monoclinic ScOI (C2/m, #12) by DFT-LDA (remark: doubtful) => electron effective mass 1.53 electron masses
orthorhombic Bi2SeO6 (Ccce, #68) by DFT-LDA => electron effective mass 0.44 electron masses
rhombohedral Zn3TlInSe6 (R3, #146) by DFT (PBEsol) => electron effective mass 0.06 electron masses
monoclinic TaWReS6 (Cm, #8) by DFT-LDA => electron effective mass 0.93 electron masses